Computed values

| crystal | space group | method | size of the bipolar splitting [eV] |
|---|---|---|---|
| BaMn3S4 | P2 | r²SCAN | 0.32 |
| MnSb2F12 | #2 | r2SCAN+U+rVV10 | 0.00 |
| Fe3Cl8 | #1 | r²SCAN | 0.76 |
| spinel CoFe2O4 | #227 | r2SCAN+U | 0.84 |
| MnCr2S4 | C2/m | r²SCAN | 0.00 |
| Co2TcO4 | Imma | r2SCAN+U | 1 |
| Li2MnSnS4 | Pc | r²SCAN | 0.00 |